Ti(NEtMe)4 adsorbed on bare Cu(111), molecularly adsorbed at 0.67 per nm²
functional: rev-vdW-DF2
shortest N(adsorbate)-Cu(surface) bond length: 2.24 angstrom